DFT results

Q: What does harmonic transition-state theory on r2SCAN+rVV10//rev-vdW-DF2 give for the reaction CH3CH2I* → C2H5* + I* on Ru(0001) (remark: the same calculation in rev-vdW-DF2 missed its lab check on barriers; further bonds break past the saddle)?
A: The log10 of the forward rate constant in s⁻¹ (200 °C) is 12.3, the log10 of the forward rate constant in s⁻¹ (300 °C) is 12.5, the log10 of the forward rate constant in s⁻¹ (400 °C) is 12.6, the log10 of the backward rate constant in s⁻¹ (300 °C, per site at unit coverages) is -3.4 and the log10 of the reaction probability per collision from the gas (300 °C) is 0.0.

Q: What does harmonic transition-state theory on optB88-vdW//rev-vdW-DF2 give for the surface step N2H4* + Br* → NH2NH* + HBr* on the (111) face of molybdenum (remark: the same calculation in rev-vdW-DF2 missed its lab check on barriers)?
A: The log10 of the forward rate constant in s⁻¹ (200 °C, per site at unit coverages) is -1.7, the log10 of the forward rate constant in s⁻¹ (300 °C, per site at unit coverages) is 1.0, the log10 of the forward rate constant in s⁻¹ (400 °C, per site at unit coverages) is 2.9 and the log10 of the backward rate constant in s⁻¹ (300 °C, per site at unit coverages) is 11.2.

Task: estimate the harmonic transition-state theory on optB88-vdW//rev-vdW-DF2 result for conversion of the ring species cyclo[CH2CH2CH2CH2CH2CH2CHCH]* to cyclo[CH2CH2CH2CHCH2CH2CHCH]* with release of H* onto Ir(211) (remark: the same calculation in rev-vdW-DF2 missed its lab check on barriers).
Answer: log10 of the forward rate constant in s⁻¹ (200 °C) 6.7, log10 of the forward rate constant in s⁻¹ (300 °C) 7.8, log10 of the forward rate constant in s⁻¹ (400 °C) 8.6, log10 of the backward rate constant in s⁻¹ (300 °C, per site at unit coverages) 4.5 and log10 of the reaction probability per collision from the gas (300 °C) 0.0

Q: What does harmonic transition-state theory on rev-vdW-DF2 give for the surface reaction CH3C(CH)OH_ads → CH3C(C)OH_ads + H_ads on single-crystal Rh(211) (remark: this method missed its lab check on barriers)?
A: The log10 of the forward rate constant in s⁻¹ (200 °C) is 9.0, the log10 of the forward rate constant in s⁻¹ (300 °C) is 9.7, the log10 of the forward rate constant in s⁻¹ (400 °C) is 10.2 and the log10 of the backward rate constant in s⁻¹ (300 °C, per site at unit coverages) is 5.8.